{"compound": "TiReRuGa", "space_group": "F-43m", "method": "DFT-r2SCAN", "width of the hyperbolic range of photon energy [eV]": 0.00, "chroma C*": 11, "lightness L*": 74, "redness a*": 0.00, "yellowness b*": -11, "least plasma energy over polarisations [eV]": 4.91}
{"compound": "V2Pd", "space_group": "Fmmm", "method": "DFT-r2SCAN", "net magnetic moment [μB per atom]": 0.00}
{"compound": "calcium acetylide (CaC2)", "space_group": "Immm", "method": "DFT-PBE", "net magnetic moment [μB per atom]": 0.00}
{"compound": "NaSnSb", "space_group": "P6_3mc", "system": "temperature: 300", "method": "PET-OMAD, anharmonic (SCPH) (on a structure that the potential relaxed and DFT didn't)", "lowest static frequency in the superlattice at 300 K by SCPH in a learned potential [cm⁻¹]": 10, "static frequency of the softest mode that doubles the cell at 300 K by SCPH in a learned potential [cm⁻¹]": 10, "anharmonicity σ at 300 K by SCPH in a learned potential": 1.48, "vibrational free energy at 300 K by SCPH in a learned potential [meV per atom]": -66.3}
{"compound": "AuSiP", "space_group": "P63mc", "method": "r2SCAN+rVV10", "volume [Å³ per atom]": 20.1}
{"compound": "Mo3Zn", "space_group": "Pm-3n", "method": "PBEsol with the coupling to phonons", "Sommerfeld coefficient γ [mJ/(mol K²)]": 11.25}
{"compound": "CuZnSeBr", "space_group": "Pmmn", "method": "derived from a calculation of effective masses (r2SCAN on HSE06+D3's structure, without spin-orbit coupling)", "mean hole mass within the layers in r2SCAN [mₑ]": 0.66}
{"compound": "InGaS2", "space_group": "P-1", "method": "DFT-HSE06", "calculated band gap [eV]": 2.39}
{"compound": "CaSc3N4", "space_group": "Pm-3m", "method": "DFT-r2SCAN", "density [g/cm³]": 3.96, "cohesive energy [eV/atom]": 5.81, "states at Fermi level [per eV per atom]": 0.333}
{"compound": "LiSrP", "space_group": "P-6m2", "method": "r2SCAN, of the electrons alone, at long wavelengths", "birefringence": 0.267, "refractive index": 2.659}
{"compound": "Hf3Ni3Sb4", "space_group": "I-43d", "method": "r2SCAN+rVV10", "volume [Å³ per atom]": 18.3}
{"compound": "ScIn2Cl4F", "space_group": "P4/mmm", "method": "r2SCAN+rVV10", "volume [Å³ per atom]": 26.9}